Simulation summary

crystal	symmetry	case	functional	remark	result
Fe5CoNi4	P4/mmm	(110) surface, 3.5 Å film	HSE12s	doubtful: it includes the strain energy of another functional's geometry	E<sub>surf</sub> 1.37 J/m²
Hf<sub>4</sub>ZnN<sub>2</sub>S	#187	C-for-N substitution, sublattice concentration 1/8	r²SCAN+rVV10	-	substitution energy 0.99 eV
Ag<sub>2</sub>GeS<sub>2</sub>Se	#36	(110) surface plane, film 6.0 angstroms in thickness	HSE	-	IP 6.43 eV
Ti3Co2Al	P4/mmm	(110) surface, 8.0 Å film	GGA-PBEsol	-	density of states within about 0.2 eV of the Fermi energy 0.885 states/eV per atom; maximum local spin moment 0.000 μ_B
half-Heusler TiPtGe	-	-	RS-DDH	-	theoretical largest gap near E<sub>F</sub> 1.312 eV; theoretical gap between the highest occupied and lowest unoccupied levels 1.312 eV
B<sub>5</sub>P<sub>2</sub>AsSb<sub>2</sub>	#5	(100) surface plane, film 7.7 angstroms in thickness	GGA-PBEsol	-	E<sub>surf</sub> 1.81 J/m²
K<sub>2</sub>YSbS<sub>4</sub>	#10	neutral S monovacancy (next to 2 Sb and 1 Y), 32-atom supercell, referenced to the pure elements	optPBE-vdW	doubtful: it includes the strain energy of another functional's geometry	E<sub>form</sub> 2.87 eV
NiAl<sub>5</sub>	#164	(10-10) surface plane, film 7.3 angstroms in thickness	r²SCAN	-	density of states within about 0.2 eV of the Fermi energy 0.451 states/eV per atom